Calculated properties

Compound; Symmetry; System; Method; Density of states within about 0.4 eV of the Fermi energy [states/eV per atom]
Ti-Ta-Ru-Al compound TiTa2Ru5Al2; P4/mmm; iron at the ruthenium position (Fe_Ru) (next to 8 Al), 20% Fe doping; r2SCAN+rVV10; 0.473
corundum-type Ti2O3; R-3c; F substituting for O, 16.7% F; vdW-DF3-opt2; 0.409
La-Rh-Zn-Ga compound La2Rh4ZnGa3; P-4m2; lithium at the zinc position (Li_Zn), 1 out of 4; HSE06; 0.367
Ca6YSe8; Fm-3m; neutral Se vacancy (5-fold site), 30-atom cell; r2SCAN; 0.000